{"compound": "tetragonal BaO2", "space_group": "I4/mmm", "method": "GGA-PBE", "remark": "doubtful", "optical birefringence (extraordinary minus ordinary)": 0.059}